Simulation summary

We ran r²SCAN+D4 on WO2(TeO3) (space group C2) and found that its net spin moment is 0.0 Bohr magnetons per atom.